Computed values

Compound  Symmetry  Case  Method  Remark  Result
Ag<sub>7</sub>Al  Fm-3m  Si<sub>Al</sub> center, 1 in 4  HSE06  -  density of states within about 0.4 eV of the Fermi level 0.203 states/eV per atom
PSb<sub>3</sub>Sn<sub>2</sub>Zn<sub>2</sub>  C2  -  PET-OMAD-S (machine-learned potential)  -  bulk modulus 50 GPa
In<sub>3</sub>Pd<sub>2</sub>Sr<sub>2</sub>  C2/m  -  r2SCAN  -  lattice constant a 11.19 Å; lattice constant b 4.485 Å; lattice constant c 7.933 Å
magnesium metasilicate ilmenite  -  Hf<sub>Mg</sub> center, 1 in 14  r2SCAN  -  net spin moment of the cell 2 μB
KNaTlPO4  I-4  -  r2SCAN  doubtful: the cell and its end members may not have kept one structure  energy of mixing from Na2TlPO4 and K2TlPO4 in the I-42m structure -10.52 meV/atom
Hf<sub>2</sub>InMo  P4/mmm  -  r2SCAN  -  theoretical band gap 0.00 eV
Al<sub>2</sub>Co<sub>3</sub>Ti(010) surface  Cmmm  18.3 Å film  r2SCAN  -  surface energy 2.45 J/m2
AsScSr(100) surface  P4/nmm  19.1 Å film  r²SCAN+D3(BJ)-ATM  -  surface energy 0.96 J/m2
BFeSr(100) surface  P4/nmm  9.2 Å film  HSEsol  doubtful: it includes the strain energy of another functional's geometry  surface energy 1.31 J/m2
Al<sub>3</sub>IrNiPdZr<sub>3</sub>  P-6  -  TM  doubtful: it includes the strain energy of another functional's geometry  energy of mixing from Zr3Ir2PdAl3 and Zr3Ni2PdAl3 in the P-62m structure -6.185 meV/atom
Bi<sub>3</sub>Ga<sub>2</sub>Mg<sub>3</sub>  Fmmm  -  PET-MAD-S 1.6 (machine-learned potential)  doubtful: the cell and its end members may not have kept one structure  energy of mixing from GaBi3 and GaMg3 in the Pm-3m structure -56.58 meV/atom
Cu3Sc2AlSiSe8  P-4  -  HSE03  -  theoretical band gap 2.09 eV
AsGa<sub>2</sub>In<sub>2</sub>Sb<sub>3</sub>(11-20) surface  P3m1  11.0 Å film  PBEsol  -  ionization potential 4.70 eV
Co<sub>3</sub>Fe<sub>2</sub>  R-3m  -  PBEsol  not the ground state  magnetic moment 1.70 μB/atom
SSe<sub>2</sub>Y<sub>2</sub>  Immm  -  mBEEF  -  electron effective mass 0.50 m_e
Ag<sub>3</sub>Al<sub>2</sub>Cu  P4mm  -  HSEsol  -  theoretical band gap 0.00 eV
La4RuAu  C2/c  (110) surface, 13.9 Å film  vdW-DF2  -  work function 2.05 eV
YRu2BP  Cmcm  -  r2SCAN  -  formation energy -0.82 eV/atom
Ag<sub>3</sub>PSe<sub>4</sub>  Pmn2<sub>1</sub>  Ru<sub>P</sub> center, 1 in 4  PBEsol  -  substitution energy 1.16 eV
IrNiO4  I41md  -  r2SCAN  doubtful  formation energy -0.96 eV/atom
Mo<sub>5</sub>Nb<sub>6</sub>Pt(001) surface  Immm  20.3 Å film  r2SCAN  -  work function 4.61 eV
AgCu<sub>8</sub>Pt<sub>3</sub>  -  (001) film, about 13 Å thick ({111} on the underlying cubic axes)  PBEsol  -  lattice constant a 5.342 Å; lattice constant b 8.953 Å; mean distance to the nearest neighbour 2.547 Å; height between the outermost atoms 10.99 Å
CuHf<sub>5</sub>Pb<sub>3</sub>  P6<sub>3</sub>/mcm  -  r2SCAN  -  lattice constant a 8.662 Å; lattice constant c 5.854 Å
CaSb<sub>3</sub>  C2/m  neutral V<sub>Sb</sub> center (5-fold site), 32-atom cell  HSE06  -  density of states within about 0.4 eV of the Fermi level 0.173 states/eV per atom
ordered Rb<sub>0.5</sub>Li<sub>0.5</sub>Cl  P4/nmm  -  HSE06  -  theoretical band gap 6.08 eV
BGeMn<sub>6</sub>Si  P-6  -  SOGGA  -  density of states within about 0.4 eV of the Fermi level 0.917 states/eV per atom; spin polarisation near the Fermi level 43.93 %; largest spin moment on one atom 2.220 μB
Y2C3N6  C2/m  -  DD-RSH-CAM  -  theoretical band gap 4.48 eV
iron (Fe)  -  (0001) film, about 8 Å thick, with In for the outermost Fe  PBEsol  -  height between the outermost atoms 6.738 Å; distance from a replaced site to the nearest atom of the rest of the film 2.812 Å
PdPtSc<sub>2</sub>(110) surface  Fm-3m  13.8 Å film  MS-PBEl  -  density of states within about 0.2 eV of the Fermi level 0.631 states/eV per atom
ordered Sb<sub>2</sub>Se<sub>0.5</sub>Te<sub>2.5</sub>(100) surface  Imm2  6.5 Å film  WC  -  work function 4.60 eV
Al<sub>3</sub>MoSc<sub>2</sub>  R-3m  neutral Mo<sub>Sc</sub> center, 24-atom cell  LDA  -  density of states within about 0.4 eV of the Fermi level 0.731 states/eV per atom
Ag<sub>5</sub>Cu  P4/mmm  -  HISS  -  density of states within about 0.2 eV of the Fermi level 0.230 states/eV per atom